## tetragonal Ir5Mo4V (110) surface (#123), 7.7 Å slab
HSE06 hybrid DFT results
D(E) averaged from about 0.2 eV below to about 0.2 eV above EF: 0.738 states/eV per atom

## Al2GeSe (I-42d), (110) surface, 6.1 Å film
DFT-LDA results
remark: doubtful: it includes the strain energy of another functional's geometry
surface energy per unit area: 0.82 J m-2

## monoclinic In2PtPdF12 (#12)
rev-vdW-DF2 results
volume per atom: 14.4 Å^3/atom

## ZrW2MoN2 (P4mm), B substituting for N (next to 1 Mo and 5 W), 12.5% B
r2SCAN meta-GGA results
D(E) averaged from about 0.4 eV below to about 0.4 eV above EF: 0.605 states/eV per atom

## WMo3Se4Te4 (Cm), sheet, 2 layers
r²SCAN+D3(BJ)-ATM results
remark: doubtful
ionization energy: 5.66 eV

## triclinic AlIn2As3 (#1), Zn-on-In substitution (site 1 of 4), 1/12 substitution
r2SCAN meta-GGA results
a: 4.185 Å
b: 8.408 Å
lattice parameter c: 9.390 Å
mean dopant–neighbour distance over the 4 closest atoms: 2.458 Å
relative change in mean atomic volume: -1.401 %

## tetragonal IrCoSi4 (#123), neutral Ir vacancy, supercell size: 24 atoms, reference: pure elements
DFT (PBEsol) results
formation enthalpy: 2.98 eV

## MoTa4, film with its surfaces parallel to the (001) planes, thickness ≈ 8 Å, indexed as {100} in the underlying cubic cell, Zr substituted for the outermost Ta
DFT-LDA results
D(E) averaged from about 0.2 eV below to about 0.2 eV above EF: 1.060 states/eV per atom

## Mg4Rh5Ge (P4/mmm), (110) surface, 6.5 Å film
DFT (PBEsol) results
surface energy per unit area: 1.71 J m-2

## tetragonal PbCaBa (101) surface (#129), 4.4 Å slab
r²SCAN+rVV10 results
electron affinity χ: 2.13 eV

## tetragonal PdV7 (#139), Pt-on-Pd substitution, 1/4 substitution
HSE06 hybrid DFT results
energy of substitution: -1.51 eV

## triclinic Sn3Ge3Si2C4 (#1)
MACE-MPA-0 (machine-learned potential) results
remark: doubtful: it relaxed to a cell whose proportions differ from the given one's by over 8%
volume per atom: 17.2 Å^3/atom

## rock-salt HfN (#225), Cd-on-Hf substitution, with 12.5% cadmium
DFT-LDA results
D(E) averaged from about 0.4 eV below to about 0.4 eV above EF: 0.286 states/eV per atom

## chalcopyrite-type CuPN2, Ge-on-N substitution, 1/16 substitution
r²SCAN+D3(BJ)+SOC results
remark: doubtful: it includes the strain energy of another functional's geometry
energy of substitution: 4.67 eV

## Pb2SnS2Te (P-3m1), (10-10) surface, 7.4 Å film
SCAN+rVV10 results
calculated minimum direct band gap: 1.468 eV

## trigonal BiRu2O6 (#162)
DFT (PBEsol) results
volume per atom: 12.5 Å^3/atom

## orthorhombic RuMoNb3 (110) surface (#63), 8.7 Å slab
HSE06 hybrid DFT results
remark: doubtful: it includes the strain energy of another functional's geometry
surface energy per unit area: 3.01 J m-2

## tetragonal AlAu5Mg4 (#123)
r2SCAN meta-GGA results
volume per atom: 17.2 Å^3/atom

## chalcopyrite InAgS2, vanadium-on-Ag substitution, 1/8 substitution
DFT (PBEsol) results
remark: doubtful: the moment doesn't fit the electron count, so bands are partly filled on this k-mesh
net spin magnetisation per cell: 3.185 μ_B
largest local magnetic moment (spin contribution): 2.206 μ_B

## orthorhombic GaCsP (100) surface (#71), 7.7 Å slab
r²SCAN+D3(BJ)-ATM+SOC results
electron affinity χ: 2.82 eV

## trigonal BiHgAs (#156), neutral Hg vacancy, 27 atoms per supercell
DFT (PBEsol) results
D(E) averaged from about 0.4 eV below to about 0.4 eV above EF: 0.304 states/eV per atom

## Zr5Se4 (I4/m), (110) surface, 21.9 Å film
r2SCAN meta-GGA results
workfunction: 3.42 eV

## Fe3Ga2 (R-3m)
MACE-MPA-0 (machine-learned potential) results
B0: 114 GPa

## SrRu2Ge2 (I4/mmm), (101) surface, 7.9 Å film
r2SCAN meta-GGA results
D(E) averaged from about 0.2 eV below to about 0.2 eV above EF: 0.680 states/eV per atom